Simulation summary

Ta-decorated Σ9 (114)[1-10] symmetric tilt grain boundary in bcc W, substituting for W, 2.35 solute atoms per nm² by r2SCAN meta-GGA -> nearest-neighbor Ta-W distance (shortest) 2.71 angstrom, Bader charge on the tantalum solute 1.05 e, expansion normal to the boundary relative to the clean boundary 0.02 angstrom